DFT results

Calculations on Cs2SiH6 (space group Fm-3m, No. 225) with B3LYP yield a computed lowest direct bandgap of 4.400 eV.